First-principles data

formula	symmetry	case	functional	remark	electron affinity (EA) [eV]
Bi2TeSSe	-	2D slab	hybrid DFT (HSE06)	doubtful	4.88
AlScN$_{2}$(11-20) surface	P3m1, no. 156	8.3 Å thick film	DFT (PBE)	-	2.17